crystal  method  d_TS(Al-C), breaking bond [Å]  ν_imag of the transition state (magnitude, slab frozen) [cm⁻¹]  q_Bader(ads) at the TS [e]  E_ZPE(TS) − E_ZPE(IS) [eV]
adsorbed Al(C2H5)2I splitting into adsorbed Al(C2H5)I and C2H5 on the η2-CuAl(001) slab (Al/Cu-terminated, axes b < c < a)  rev-vdW-DF2  2.81  23  -0.40  -0.01